A neutral O monovacancy (V(O)) in orthorhombic perovskite SrSnO3 (Pnma, orthorhombic) (site 4c at 0.49 0.25 0.57, O-rich) was studied in r2SCAN meta-GGA, where its E_form equals 4.69 eV.